Computed values

DFT-r2SCAN run on non-crystalline In–Ga–Zn oxide with [In]:[Ga]:[Zn] = 3:2:1, In atom (bonded to 6 O; to 5 O without the defect; 2.66 Å from the defect) at an O vacancy (charge 0; the missing O was bonded to 1 In and 2 Ga; nearest metals Ga at 1.5 Å, Ga at 1.7 Å, In at 2.7 Å, Ga at 3.3 Å and Zn at 3.6 Å) (remark: such values missed their lab check, which had only other elements; a learned potential made the glass) finished: C_Q(¹¹⁵In) = 229 MHz, quadrupolar asymmetry = 0.33
DFT-r2SCAN run on amorphous oxide of In and Ga in the atomic ratio 3:1, In atom (bonded to 6 O and 1 H; to 6 O without the defect; 2.43 Å from the defect) at interstitial H (charge -1; as H on metal; nearest metals In at 1.9 Å, In at 1.9 Å, In at 2.4 Å, In at 3.1 Å and In at 3.2 Å) (remark: such values missed their lab check, which had only other elements; a learned potential made the glass; usually not the lowest form at this charge; the sign means little, as η is near 1) finished: C_Q(¹¹⁵In) = -224 MHz, quadrupolar asymmetry = 0.97
LAK on r2SCAN geometries run on amorphous oxide of In and Zn in the atomic ratio 5:1, In atom (bonded to 5 O; 3.97 Å from the defect) (the higher in coupling of 2 such) at an O vacancy holding one H (charge +1; as H on metal; the missing O was bonded to 3 In and 1 Zn; nearest metals In at 1.8 Å, In at 2.0 Å, Zn at 2.2 Å, In at 2.4 Å and In at 3.4 Å) (remark: such values missed their lab check, which had only other elements; a learned potential made the glass; includes a lasting rearrangement of the glass) finished: C_Q(¹¹⁵In) = 212 MHz
r2SCAN with semicore states run on amorphous In-Ga-Zn oxide (In:Ga:Zn = 3:1:1), In atom (bonded to 5 O at 2.04 to 2.21 Å), defect-free, quenched sample 8 (remark: such values missed their lab check, which had only other elements; a learned potential made the glass) finished: C_Q(¹¹⁵In) = 93 MHz
LAK on r2SCAN geometries run on amorphous oxide of In and Ga in the atomic ratio 1:2, In atom (bonded to 7 O at 2.14 to 2.43 Å), no defects, quench #3 (remark: such values missed their lab check, which had only other elements; a learned potential made the glass; the sign means little, as η is near 1) finished: C_Q(¹¹⁵In) = 107 MHz